{"formula": "Mg3NbRh4", "sg": "Pmmm", "xc": "the RPA on a reaction (on r2SCAN's orbitals)", "energy to give off solid Mg by the RPA [eV per Mg atom]": 0.53}
{"formula": "Mg2Rh5GeB2", "sg": "P4/mbm", "xc": "the RPA on a reaction (on r2SCAN's orbitals)", "energy to give off solid Mg by the RPA [eV per Mg atom]": 1.80}
{"formula": "Mg5Rh6Sb", "sg": "Immm, no. 71", "xc": "the RPA on a reaction (on r2SCAN's orbitals)", "energy to give off solid Mg by the RPA [eV per Mg atom]": 0.92}
{"formula": "Mg2Rh3Bi", "sg": "P-3m1, no. 164", "xc": "the RPA on a reaction (on r2SCAN's orbitals)", "energy to give off solid Mg by the RPA [eV per Mg atom]": 1.08}